Calculated properties

CuAu-type InGaAs2, C_As-H_i, an ordered alloy, in its lowest form at each charge
functional: HSE06 hybrid DFT
remark: not checked against measurements
P_min (q = 0), lowest principal value of the elastic dipole tensor Pij (P > 0 for expansion): -7.4 eV
second-largest principal component of the elastic dipole tensor for charge state 0 (positive if the defect expands the lattice): -6.5 eV
P1 in the 0 charge state (elastic dipole principal values ordered P1 ≥ P2 ≥ P3, positive for dilatation of the crystal): 1.4 eV